First-principles data

* bond scission of adsorbed BH<sub>2</sub>N(CH<sub>3</sub>)<sub>2</sub> that gives BHN(CH<sub>3</sub>)<sub>2</sub>* and H* on tungsten (110): rev-vdW-DF2 stretched B-H bond length in the TS geometry (bond breaking) 2.11 Å, rigid-slab imaginary frequency at the first-order saddle point, given as a positive number 581 1/cm, Bader charge on the adsorbate in the transition state (net) -0.82 e, zero-point energy correction to the forward activation energy -0.12 eV
* 1H-CaAlSi [P-6m2], r2SCAN structure: LAK v<sub>F</sub> (Fermi-surface average) 7.37 ×10⁵ m/s
* face-centered cubic Rh, substitutional Ga impurity (Ga<sub>Rh</sub>): PBEsol (remark: this method missed its lab check) formation energy change ΔE<sub>form</sub> for a -1.5% hydrostatic change in cell volume 8 meV, formation energy change ΔE<sub>form</sub> for a +1.5% hydrostatic change in cell volume -11 meV, strain-induced change in formation energy, (111) biaxial strain of -2% -9 meV, strain-induced change in formation energy, (111) biaxial strain of +2% -44 meV, formation energy change ΔE<sub>form</sub> (uniaxial stress ∥ [100], -1% strain) -1 meV, formation energy change ΔE<sub>form</sub> (uniaxial stress ∥ [100], +1% strain) -6 meV
* low quartz (O<sub>2</sub>Si), As-for-O substitution (As<sub>O</sub>), net charge -1 e: r2SCAN mean QTAIM charge q(O) of 2 atoms 3.4 Å from the centre of the defect -1.62 e, Si Bader charge (one atom, 3.5 Å from the defect center) 3.22 e, O Bader charge (one atom, 4.7 Å from the defect center) -1.61 e
* CH<sub>2</sub>CH adsorbate on the NiAl(110) slab with mixed Al–Ni termination and a pre-existing adlayer of 6.4 Al(CH<sub>3</sub>) units per nm², slab area 0.94 × 10⁻¹⁴ cm² per cell: rev-vdW-DF2 (remark: the layer rearranges into a higher form than its reference, and a lower one may exist) closest C(ads)–Al(surf) contact 2.02 Å, closest C(ads)–Ni(surf) contact 2.06 Å, C–H bond length in the adsorbate 1.10 Å, intra-adsorbate C–C bond length 1.40 Å
* hexagonal Ru [P6<sub>3</sub>/mmc, #194], iridium on a ruthenium site at an I2-type (0001) stacking fault: r2SCAN Bader charge of Ir at the site nearest the fault plane -0.44 e, nearest-neighbor distance of Ir on the site nearest the fault plane 2.655 Å, Bader charge on Ir in the bulk-like region far from the fault -0.43 e, shortest interatomic distance to Ir at a site far from the fault 2.649 Å, defect relaxation volume away from the fault, in the bulk-like region 0.7 Å³
* bare (100) face of TiN, C atom (in C4F5; bonded to C and 2 F; one of 2 alike) of reacted hexafluorobutadiene (split into C4F5 (on Ti) and F (on Ti)), θ = 0.86 nm⁻²: RPBE ΔSCF on r²SCAN+rVV10 geometries (remark: not checked against measurements; other products may be lower) ΔBE(C 1s) vs. C bonded to 2 F and C in C<sub>4</sub>F<sub>6</sub>(g) after adding Φ of the adsorbate-free surface -4.95 eV
* tetragonal (P42/nmc) Hf0.5Zr0.5O2 with Al on 6.25% of the cation sites and compensating vacancies on 1.56% of the O sites, stress-free, one quasi-random Hf15Zr15Al2O63 cell: LDA (remark: not checked against measurements) short lattice constant of the pseudocubic cell 5.002 Å, middle pseudocubic lattice parameter 5.003 Å, longest cell edge in the pseudocubic setting 5.094 Å
* bare (010) face of beta-Ga<sub>2</sub>O<sub>3</sub>, surface Ga atom (bonded to 3 O, and to C of the adsorbate; 0.1 Å below the adsorbate-free surface's top heavy atom) beside reacted hexafluoroacetylacetone (enol) (split into C5HF6O2 (on Ga and O) and H (on O)), θ = 0.73 nm⁻²: r²SCAN ΔSCF on r²SCAN+rVV10 geometries (remark: its lab check passed, but had no case like this; the surface is metastable, as it has a lower form; its calibration, in a metal, may not carry over; other products may be lower) gallium 2p3/2 ionisation energy referred to the adsorbate-free surface's vacuum level after calibration against a single measured line 1123.42 eV
* reduced-density amorphous InGaZnO<sub>4</sub> (ρ = 5.53 g cm⁻³), In atom (bonded to 6 O at 2.10 to 2.34 Å), defect-free quenched configuration #2: r²SCAN with semicore states (remark: such values missed their lab check, which had only other elements; a learned potential made the glass) nuclear quadrupole interaction constant C_Q(¹¹⁵In) -206 MHz
* cluster of 5 Cu atoms on a WS<sub>2</sub> monolayer, before reaction with the surface: r²SCAN+rVV10 (remark: this method missed its lab check; the flat form isn't level) energy of the heaped or upright form less the flat-lying form -0.08 eV
* the gas-phase ion-pair formation e⁻ + AsHBr → AsBr⁺ + H⁻ + e⁻: CCSD(T)//ωB97X-D3(BJ) (remark: not checked against measurements) thermodynamic threshold (T = 0 K) 10.74 eV
* HfF<sub>4</sub>/hydroxylated m-ZrO<sub>2</sub>(-111), bridging OH density 4.5 nm⁻², associative (non-dissociative) adsorption at 0.75 nm⁻²: rev-vdW-DF2//r²SCAN+rVV10 (remark: not checked against measurements; a bond of the surface opens) adsorption energy (negative if bound) -3.16 eV
* amorphous In-Ga oxide (In:Ga = 1:2), In atom (neighbours O at 2.11, 2.17 and 2.23 Å; H at 2.11 Å; nearest metal Ga at 3.19 Å; 2.07 Å from the defect) with the most spin in its sphere at an O vacancy holding one H (charge 0; as H on metal; the missing O was bonded to 1 In and 3 Ga; nearest metals Ga at 2.1 Å, In at 2.1 Å, Ga at 2.3 Å, Ga at 2.4 Å and Ga at 3.3 Å): LAK on r²SCAN geometries (remark: a learned potential made the glass; this form is never the stable one in HSE06) s-projected atomic spin population (PAW sphere) 0.225 electrons, p contribution to the atom's net spin in its projector augmented-wave (PAW) sphere 0.083 electrons, atomic d spin population ρ<sub>d</sub> within the PAW radius -0.008 electrons
* aqueous [Sc(NH2OH)(H2O)6]³⁺, capped octahedral, singlet, ligand bound by 1 O on N, protonated at amine N; ligand, in any protonation state: hydroxylamine: ωB97M-V/SMD//B3LYP-D4 with no outer waters Wiberg bond order from Sc to the ligand's O on N 0.60, smallest WBI between Sc and a coordinated water molecule 0.30, max. WBI(Sc–OH2) 0.36
* amorphous Si3N4 with 4.3 NH2 and 4.3 NH per nm², reaction N-H* + HfCp(NMe2)3 → N-Hf(C5H5)(NMe2)2* + HNMe2 (HfCp(NMe2)3 = (cyclopentadienyl)tris(dimethylamido)hafnium) at a full inhibitor layer of benzotriazole (bound by benzotriazole + NH2* → C6H4N3* + NH3; 3.4 per nm²), 1.16 nm² cell: optB88-vdW//r²SCAN+rVV10 (remark: not checked against measurements; from a constrained structure, not a true saddle; its edge-sharing tetrahedra may be unusually reactive; one patch of a glass that a learned potential made; the slab has a lower form) apparent barrier (transition state vs. separated reactants) 4.64 eV, activation barrier from the adsorbed state 5.64 eV, change in transition-state energy due to the inhibitor (inhibited − uninhibited, most favorable site on each) 5.25 eV
* cubic Cu [Fm-3m, #225], Mg substituting for Cu at the unstable stacking fault for 1/2[1-10] slip on (110): PBEsol on r²SCAN geometries (remark: not checked against measurements) E<sub>seg</sub> at the site nearest the fault plane, negative for binding -0.106 eV, segregation energy at the lowest-energy site near the fault (negative = bound) -0.117 eV
* gaseous Ge(hmds)⁻, anion of: (bis(trimethylsilyl)amido)germanium: ωB97M-V//ωB97X-D3(BJ) spin multiplicity of the lowest electronic state 3
* a-Al<sub>2</sub>O<sub>3</sub> with OH coverage of 7.2 nm⁻², C atom (in C12H33HfN4; bonded to 2 H, N and C; C-N 1.46 Å, C-C 1.53 Å; one of 3 alike) of reacted Hf(NEtMe)4 (turned into C12H33HfN4 (with H from the slab, on O)), θ = 0.45 nm⁻²: HSE06 ΔSCF on r²SCAN+rVV10 geometries (remark: not checked against measurements; one small patch, and a learned potential made the glass; the surface is metastable, as it has a lower form; other products may be lower) C 1s CLS relative to C bonded to 2 H, one N and one C in an isolated Hf(NEtMe)4 molecule -0.05 eV
* dissociative ionization of gaseous InH<sub>2</sub>F into InH<sub>2</sub> + F⁺ + 2 e⁻ by electron impact: B2GP-PLYP-D3(BJ)//ωB97X-D3(BJ) (remark: not checked against measurements) thermodynamic threshold (T = 0 K) 22.44 eV
* N dangling bond bonded to two Si, close to the interface of Si<sub>3</sub>N<sub>4</sub> on polar Al<sub>0.25</sub>Ga<sub>0.75</sub>N faces, 5.5 Å into the amorphous Si3N4 from interface 1, the metal face, (0001), of Al0.25Ga0.75N against Si3N4, total charge 0, reaction: N• + H2 → N-H + H: r²SCAN + harmonic transition-state theory (remark: one path at one site in one model; the released atom ends up bonded, not free; only H's modes are counted; no tunnelling; not checked against measurements) reverse H/D kinetic isotope effect at 125 °C 1.8, reverse H/D kinetic isotope effect at 400 °C 1.5
* o-HfO<sub>2</sub> (Pca2₁, polar), (001) film, biaxial strain ε = +3%, uniform switching, spacer layer becoming polar and polar layer becoming spacer: HSE06 on r²SCAN+rVV10 geometries (remark: not checked against measurements; may be too low, as this method's own top may lie elsewhere) barrier height for polarization switching 24.3 meV per formula unit
* amorphous In-Ga-Zn oxide (In:Ga:Zn = 2:1:2), O atom (bonded to 3 In and 1 Zn; 2.83 Å from the defect) at an O vacancy holding two H (charge 0; as two H on metals; the missing O was bonded to 2 In, 1 Ga and 1 Zn; nearest metals Zn at 1.9 Å, In at 2.2 Å, Ga at 2.3 Å, In at 2.6 Å and Zn at 3.1 Å): HSE06 on r²SCAN geometries (remark: such values missed their lab check; a learned potential made the glass; includes a lasting rearrangement of the glass) nuclear quadrupole coupling constant C_Q of ¹⁷O 3.20 MHz
* tetragonal Au<sub>4</sub>CaCd<sub>2</sub> [I4/mmm, #139], r2SCAN-relaxed structure: r2SCAN areal ballistic conductance for transport normal to the (001) plane 0.453 ×10¹⁵ S/m², areal ballistic conductance for transport normal to the (100) plane 0.491 ×10¹⁵ S/m², areal ballistic conductance for transport normal to the (110) plane 0.478 ×10¹⁵ S/m², areal ballistic conductance for transport normal to the (101) plane 0.464 ×10¹⁵ S/m², areal ballistic conductance for transport normal to the (111) plane 0.470 ×10¹⁵ S/m²
* gas-phase dissociation SiH3(Me-amd) → SiH2(Me-amd) + H, Me-amd: N,N'-dimethylacetamidinato: r²SCAN-D4//ωB97X-D3(BJ) (remark: not checked against measurements) energy required to break the bond at T = 0 K 3.66 eV
* thermal ALD of RhSi on Si-terminated MnP-type RhSi(011) (axes b < a < c) from Rh(acac)(CO)2, then SiHCl3, then H2, doses: 10 Pa for 2 s then 100 Pa for 10 s then 100 Pa for 10 s, with 5 s purges, acac: acetylacetonate: a mean-field microkinetic model on rev-vdW-DF2 (worse than guessing on published processes) (remark: this model missed its lab check; growth from the precursor alone may be false; the precursor already loosens a ligand as it lands; the model has no sink for the precursor's carbon, so any that stays limits growth; some by-products' volatility is assumed; no growth of RhSi, with solid SiO2 favoured; that may be false, as this functional puts deposition too far uphill) net areal density of Rh atoms added per cycle at 200 °C 0.00 atoms/nm², net areal density of Si atoms added per cycle at 200 °C 0.00 atoms/nm²
* Sc-N scission intermediate (ScN model cluster: Sc(OH)<sub>2</sub>(H<sub>2</sub>O)-NHSc(OH)<sub>2</sub>(H<sub>2</sub>O), etchant: HF, solvent: water), 3 further explicit waters, etchant at 1 mol/L, a path on which the metal first binds the new group; at this point: with the bond whole and a new group other than water on the metal: B3LYP-D4/C-PCM Sc(central)–N(leaving) bond length 2.196 Å, Sc-F bond length (entering group) 1.939 Å, angle θ between the newly formed bond and the bond to the leaving group (LG) 101 °
* the reaction CH3C(CH2)NH2* → CH2C(CH2)NH2* + H* on Mo/N-terminated β-Mo2N(001): rev-vdW-DF2 stretched C-H bond length in the TS geometry (bond breaking) 1.52 Å, rigid-slab imaginary frequency at the first-order saddle point, given as a positive number 898 1/cm, Bader charge on the adsorbate in the transition state (net) -0.72 e, zero-point energy correction to the forward activation energy -0.12 eV
* cubic Mo<sub>3</sub>Si [Pm-3n, #223], W-for-Mo substitution (W<sub>Mo</sub>): PBEsol + defect scattering theory (remark: not checked against measurements; spin-orbit coupling would change it) residual resistivity increase per at.% of defects, dilute limit 0.116 μΩ cm per at.%
* polar Pca2₁ HfO<sub>2</sub> containing Al on 6.25% of cation sites together with compensating O-site vacancies on 1.56% of O sites, fully relaxed, one Hf<sub>30</sub>Al<sub>2</sub>O<sub>63</sub> special quasirandom structure (SQS), single-domain, x_1 along the long axis and x_3 along P, with P referenced to fluorite: r²SCAN+rVV10 (remark: not checked against measurements) stiffness matrix element C11 337 GPa, stiffness matrix element C22 400 GPa, stiffness matrix element C33 407 GPa, stiffness matrix element C23 133 GPa, stiffness matrix element C13 97 GPa, stiffness matrix element C12 131 GPa
* amorphous InGaZnO_x (In/Ga/Zn molar ratio 1/3/6), Zn atom (bonded to 4 O at 1.91 to 2.03 Å), defect-free quenched configuration #1: LAK on r²SCAN geometries (remark: such values missed their lab check; a learned potential made the glass) electric quadrupole interaction constant C_Q(⁶⁷Zn) 18.5 MHz
* the aqueous cleavage of the Si-N bond of Si(OSiH3)(NH2)2-NHSiH3 (a cluster model of silicon oxynitride) by water (helped by H3PO4), 3 further explicit waters, etchant at 1 mol/L, associative path: ωB97M-V/SMD//B3LYP-D4 (remark: this method missed its lab check; probably overstates the barrier, as another protonated group would leave first; ωB97M-V's Si-N barriers are far below those from measured etch rates) gas-phase electronic term ΔE‡_gas of the Gibbs energy of activation at 25 °C 166.4 kJ mol⁻¹, implicit-solvent correction to the activation free energy at 25 °C -54.8 kJ mol⁻¹, zero-point vibrational energy (ZPVE) contribution to the Gibbs energy of activation at 25 °C -11.9 kJ mol⁻¹, finite-temperature enthalpy correction to the Gibbs free energy barrier (without ZPVE) at 25 °C 1.4 kJ mol⁻¹, entropy term (-TΔS) of the free energy barrier at 25 °C -7.0 kJ mol⁻¹